DFT results

| compound | system | theory | remark | change in formation energy per unit tensile biaxial strain in the (001) plane for charge state -2 with the Fermi level at the valence band maximum [meV/%] | strain derivative of the defect formation energy under uniaxial tension along [100], charge state -2, Fermi level at the VBM [meV/%] |
|---|---|---|---|---|---|
| m-HfO2 | titanium–hydrogen defect pair (Ti_Hf–H_i), lowest formation energy configuration for each q | HSE06 hybrid DFT | the pair may not be bound; the supercell may bias an open shell's anisotropy; not checked against measurements | -93 | -104 |